We ran DFT-LDA on Ag3 Au1 Ca4 Pb8 [I-42m, #121] (remark: doubtful: it includes the strain energy of another functional's geometry) and found that its ΔE_mix vs. P4/nmm CaAgPb₂ and P4/nmm CaAuPb₂ is -1.325 meV atom⁻¹.